compound & space group & case & theory & smallest-magnitude principal ⁹Be hyperfine value [MHz] & ⁹Be hyperfine eigenvalue with the intermediate magnitude [MHz] & largest in absolute value of the three ⁹Be principal hyperfine couplings [MHz] \\
\hline
C & Fd-3m & Be on C's site next to a vacancy of C, charge -3, spin 1/2, about Cs symmetry, nucleus: Be with 3 C at 1.78 to 1.82 Å, part of the defect, 2.2 Å from the atom with the most spin & HSE06 & 6.24 & 7.24 & 8.34 \\